First-principles data

## CaYPd4Au2 (P4/mmm)
r2SCAN meta-GGA results
formation enthalpy: -0.78 eV atom⁻¹

## Rb2LiSc(BO3)2 (P-3m1, trigonal)
HSE06 hybrid DFT results
formation enthalpy: -2.50 eV atom⁻¹

## TlSnAs (R3m)
r2SCAN+rVV10 results
formation enthalpy: -0.07 eV atom⁻¹

## Rb2BeSiO4 (F-43m, cubic)
DFT-LDA results
formation enthalpy: -2.73 eV atom⁻¹